Simulation summary

crystal & space group & case & method & electron affinity [eV] \\
\hline
(100)-oriented AcZn2VN4 surface & I-42m & d_slab = 13.4 Å & PBEsol & 4.4 \\
CsNa2F3 & Immm & (010) surface, 11.4 Å film & HSE12s & 0.8 \\
(100)-oriented LiVF6 surface & C2/m & d_slab = 11.3 Å & HISS & 6.8 \\
RbZnP & P63/mmc & (11-20) surface, 10.1 Å film & HSE06 & 2.1 \\